DFT results

We ran PBE0 on rutile ZnF2 (space group P42/mnm) (remark: the highest polar mode's) and found that its zone-center TO phonon frequency is 369 cm⁻¹.

When perovskite KCuF3 (space group I4/mcm) is calculated with HSEsol (remark: the highest polar mode's), the zone-center TO phonon frequency is 507 cm⁻¹.

When rocksalt SrO (space group Fm-3m) is calculated with PBEsol, the zone-center TO phonon frequency is 203 cm⁻¹. As measured, it has a zone-centre TO phonon of 227 cm⁻¹.

We ran LDA on fluorite EuF2 and found that its zone-center TO phonon frequency is 196 cm⁻¹. When EuF2 (Fm-3m) is measured, the zone-centre TO phonon is 203 cm⁻¹ (fluorite, 80 K).

When 2H-WSe2 is calculated with PBE0 (remark: the highest polar mode's), the zone-center TO phonon frequency is 320 cm⁻¹.

We ran PBEsol, harmonic, on the crystal relaxed again in that on rocksalt SnTe and found that its zone-center TO phonon frequency is 33.8 cm⁻¹. In experiments on it, the zone-centre TO phonon is 3.2 meV, or 25.8 cm⁻¹ (rock salt, 4 K).

When YAG (Y3Al5O12) (space group Ia-3d) is calculated with BLYP (remark: the highest polar mode's), the zone-center TO phonon frequency is 741 cm⁻¹.

When LiV3O8 (space group P21/m) is calculated with r²SCAN+rVV10 (remark: the highest polar mode's), the zone-center TO phonon frequency is 1051 cm⁻¹.

When LiH (space group Fm-3m) is calculated with BLYP, the zone-center TO phonon frequency is 510 cm⁻¹. When it is measured, the zone-centre TO phonon is 590 cm⁻¹ (not a low-temperature value).

We ran PET-MAD, harmonic, on a structure that the potential relaxed and DFT didn't on cubic InAs (space group F-43m) and found that its zone-center TO phonon frequency is 207 cm⁻¹. In experiments on InAs (F-43m), the zone-centre TO phonon is 27 meV (zincblende).

When zinc-blende GaN (space group F-43m) is calculated with LDA, the zone-center TO phonon frequency is 553 cm⁻¹. Measurements on GaN (F-43m) find a zone-centre TO phonon of 558 cm⁻¹ (zincblende, 300 K, Raman scattering).

When double perovskite Ba2MgWO6 (space group Fm-3m) is calculated with revPBE+D3 (remark: the highest polar mode's), the zone-center TO phonon frequency is 587 cm⁻¹.

When cubic BaF2 is calculated with RPBE, the zone-center TO phonon frequency is 141 cm⁻¹. When it is measured, the zone-centre TO phonon is 187.5 cm⁻¹ (fluorite, 298 K).

We ran r²SCAN on scheelite-type CaMoO4 (remark: the highest polar mode's) and found that its zone-center TO phonon frequency is 800 cm⁻¹.

We ran SCAN on α-CsCl and found that its zone-center TO phonon frequency is 98.3 cm⁻¹. In the lab, it shows a zone-centre TO phonon of 99.3 cm⁻¹.

We ran PBE on wolframite NiWO4 (remark: the highest polar mode's) and found that its zone-center TO phonon frequency is 799 cm⁻¹.

When monoclinic CuO (space group C2/c) is calculated with HSEsol (remark: the highest polar mode's), the zone-center TO phonon frequency is 572 cm⁻¹.

We ran PBE on WOCl4 (space group I4) (remark: the highest polar mode's) and found that its zone-center TO phonon frequency is 814 cm⁻¹.

We ran RPBE on zincblende MnS and found that its zone-center TO phonon frequency is 264 cm⁻¹.

When pyrochlore La2Hf2O7 is calculated with r²SCAN0 (remark: the highest polar mode's), the zone-center TO phonon frequency is 512 cm⁻¹.

When Ba3V2O8 (space group R-3m) is calculated with PBE (remark: the highest polar mode's), the zone-center TO phonon frequency is 841 cm⁻¹.

When 3C-SiC (space group F-43m) is calculated with HSEsol, the zone-center TO phonon frequency is 818 cm⁻¹. In experiments on SiC (F-43m), the zone-centre TO phonon is 793 cm⁻¹ (3C (zincblende), inelastic X-ray scattering).

We ran r²SCAN+D4 on orthorhombic Ag2WO4 (space group Pnn2) (remark: the highest polar mode's) and found that its zone-center TO phonon frequency is 889 cm⁻¹.

We ran HSE06 on wolframite-type ZnWO4 (remark: the highest polar mode's) and found that its zone-center TO phonon frequency is 886 cm⁻¹.